DFT results

| Crystal | Symmetry | Method | Energy of formation [eV per atom] |
|---|---|---|---|
| trigonal BaGa4Sn | P3m1 | r2SCAN | -0.27 |